S at the Rh Σ11 (113) symmetric tilt GB with [11̄0] tilt axis (fcc), segregation site: most open Rh, boundary area per solute atom = 0.84 nm² | r2SCAN (remark: this method missed its lab check) | segregation energy ΔE_seg from a bulk Rh substitutional site (negative if bound): -0.25 eV